Simulation summary

Compound	Space group	Theory	Other spins edge below the valence band top [eV]	Other spins edge above the conduction band bottom [eV]
Y6CoI10	P-1, no. 2	r²SCAN+rVV10	0.21	0.54
Ca2WMoO6	C2/m, no. 12	r²SCAN+U	0.56	0.68
Li5VO(PO4)2	Ibam	r²SCAN+U	1.99	1.21
KNaAgF6	C2, no. 5	DFT (r2SCAN)	0.97	0.33
Ca2Cu(PO4)2	P-1	r²SCAN+U	0.40	2.69
Zn3Ni5Fe16O32	P1, no. 1	r²SCAN+U	0.61	0.64
double perovskite Ca2CrSbO6	-	r²SCAN+U	1.30	0.49
Tl2SrPuCl8	P-1	r²SCAN+U	0.01	1.12
Rb2PdPu3O12	R-3, no. 148	r²SCAN+U	0.31	0.56
C4H17MnN3O10S	P-1, no. 2	r²SCAN+U+rVV10	0.57	0.02
TlCrGe2Cl8	P-3, no. 147	r²SCAN+U+rVV10	0.17	0.87
Tl2InUI6	R3, no. 146	r²SCAN+U	0.67	0.37
AcCr4Am3O12	Pm, no. 6	r²SCAN+U	0.93	1.65
K2CuCl2F2	Cmce, no. 64	r²SCAN+U	0.32	3.19
RbEuPO4	Pnma, no. 62	DFT (r2SCAN)	4.40	0.39
SrNi(SeO4)2	R-3, no. 148	r²SCAN+U	0.21	0.07
NaTlPuCl6	P-31c, no. 163	r²SCAN+U	0.02	1.08
PbMn(SeO4)2	R32, no. 155	r²SCAN+U	0.94	0.23
V2O2F3	P-1, no. 2	r²SCAN+U	2.12	1.15
PbZnBP2O9	P-1	DFT (r2SCAN)	0.05	4.00
trirutile-type Li2MoF6	P4_2/mnm, no. 136	r²SCAN+U	2.72	1.16
Cs2KMnF6	I4/mmm	r²SCAN+U	2.10	2.06
Na3Cr2NpSe6	C2/m, no. 12	DFT (r2SCAN)	1.09	0.83
Ba2LuCrO6	Fm-3m	r²SCAN+U	0.39	1.00